{"formula": "Pt3 V1", "sg": "Pm-3m", "xc": "DFT (PBEsol)", "remark": "doubtful", "mean Fermi velocity [10⁵ m/s]": 2.380}
{"formula": "wurtzite ZnS", "sg": "P63mc", "case": "(10-10) surface, 10.0 Å film", "xc": "DFT (PBE)", "ionization potential [eV]": 6.00, "experiment": "ZnS (phase not stated): ionisation energy = 7.5 eV"}